DFT results

Crystal & Symmetry & System & Functional & Elastic strain energy [meV per atom] & avg. in-plane stress (+ = tension) [GPa] \\
\hline
In$_{2}$GaS$_{3}$ & Immm, #71 & +1.5% (001) biaxial strain, out-of-plane dimension fixed & PET-OMat-S (machine-learned potential) & 3.432 & 1.591 \\
alpha-silicon nitride & - & +1% equibiaxial strain in (0001) & GFN1-xTB (tight binding) & 2.473 & 3.490 \\